Formula	Space group	Method	Mean imaginary part of the interband dielectric function from 800 to 2500 nm
TaCo₂Cu	No. 123	DFT (r2SCAN)	36